Crystal & Symmetry & Theory & Calculated band gap E$_{g}$ [eV] \\
\hline
rhombohedral Pd$_{2}$NiSn$_{4}$ & R-3m & HSE12s+SOC & 0.0 \\